Calculated properties

the RPA on the bulk modulus (on r²SCAN's orbitals) gives Cu2CdSiSeS3 (Cm) a RPA bulk modulus of 82 GPa.